First-principles data

* HfRhAs, slab model of the (10$\bar{1}$0) surface, ~11 Å thick, indexed on the ordered crystal's axes, outermost Hf replaced by Ti: r²SCAN workfunction 3.72 eV